Computed values

ScB2N3 (Amm2); revPBE; hole mass (harmonic mean over directions): 0.896 m_e